Compound; Symmetry; System; Method; Remark; Result
TaPt8; I4/mmm; uniaxial strain ε = +1.6% along [100]; r2SCAN meta-GGA; -; "density of states within about 0.2 eV of the Fermi level 0.820 states/eV per atom; energy relative to the unstrained cell 2.436 meV/atom; uniaxial stress, positive in tension 3.111 GPa"
NbMo2VSi4; Pmm2; -; AM05; -; calculated band gap 0.00 eV
Ru2Al3; I4/mmm; sheared by +2.25% between the [100] and [001] axes; r2SCAN meta-GGA; without LO-TO splitting; highest zone-center phonon frequency 418 cm-1
CsRbMg2As2; P4mm; -; DFT (PBEsol); -; calculated band gap 1.12 eV